First-principles data

* Sr5Co2MnO10 (No. 8): PBE+U calculated gap between filled and empty bands at the mesh's k-points, which can be wider than the band gap (0 if under 0.1 eV) 0.00 eV
* Ti4Ta3VC8 (No. 12), uniaxially strained by -1.2% along [001]: DFT (LDA) calculated band gap 0.00 eV
* LuNi2B2C (lutetium nickel borocarbide) (No. 139): RPBE (remark: doubtful: it includes the strain energy of another functional's geometry) formation energy -0.48 eV/atom
* CaMgTe2 (P3m1), +1.2% biaxial strain in the (0001) plane: DFT (PBEsol) static dielectric constant 7.6
* ScAlO3 (R3): SevenNet-0 (machine-learned potential) shear modulus (Hill average) 89.48 GPa, Young's modulus (Hill average) 227.5 GPa, elastic constant C11 351.0 GPa, elastic constant C12 131.8 GPa, elastic constant C13 73.88 GPa, elastic constant C33 262.3 GPa [measured: ScAlO3 (perovskite, Pnma): shear modulus = 140 GPa (isotropic aggregate)]
* Ge2Sn3S5Se5 (No. 156): RPBE calculated smallest direct gap 0.507 eV
* Hf2ZrTiO8 (No. 121), under biaxial strain of +2% in the (001) plane: DFT (PBE) energy relative to the unstrained cell 13.05 meV/atom, mean in-plane stress, positive in tension 9.416 GPa
* Ge8SSe7 (No. 6), uniaxially strained by +1.2% along [010]: rev-vdW-DF2 energy relative to the unstrained cell 0.504 meV/atom, uniaxial stress, positive in tension 0.578 GPa
* zinc-blende InP (F-43m), +1.5% uniaxial strain along [110]: DFT (r2SCAN) electron effective mass 0.07 m_e [measured: unstrained InP (F-43m): electron mass = 0.079 m_e (298 K, density-of-states)]
* PbSnSeTe (R3m), at 3 GPa: PET-OMAD-S (machine-learned potential) (remark: without LO-TO splitting) highest zone-center phonon 131 cm-1
* Sc2PBr (No. 123), external pressure of 4 GPa: PET-MAD-S 1.6 (machine-learned potential) volume 17.9 Å³/atom
* TiAl (titanium monoaluminide) (No. 187): DFT (PBE) lattice constant a 2.879 Å, lattice constant c 4.645 Å, density 3.727 g/cm³, mean distance to the nearest neighbour 2.856 Å, shortest distance from Al to its first shell of neighbours 2.856 Å, longest distance from Al to its first shell of neighbours 2.879 Å [measured: TiAl (P4/mmm): density = 3.8 g/cm³]
* simple cubic germanium: DFT (PBEsol) density of states within about 0.2 eV of the Fermi level 0.459 states/eV per atom
* Zr2MoN3 (P-3m1): WC formation energy -1.59 eV/atom
* CuZn6O7 (R3m): MACE-MPA-0 (machine-learned potential) formation energy -1.41 eV/atom
* 1T-stannic selenide (No. 164), +1.8% shear deformation between [1-100] and [0001]: rev-vdW-DF2 (remark: without LO-TO splitting) highest zone-center phonon 236 cm-1